DFT results

At the r2SCAN level, Nd₃W₂N₆ in No. 139 (remark: 4f moments left out) shows a magnetic moment of 0.00 μB per atom. At the PBE level, TaCo₂Be in No. 225 shows a maximum local magnetic moment of 0.55 μ_B, a magnetic polarization J of 0.24 T, a magnitude of the spin polarisation of the Fermi-level density of states of 76 % and an energetic preference for ferromagnetism over the lowest-lying alternative ordering of 3 meV per magnetic atom.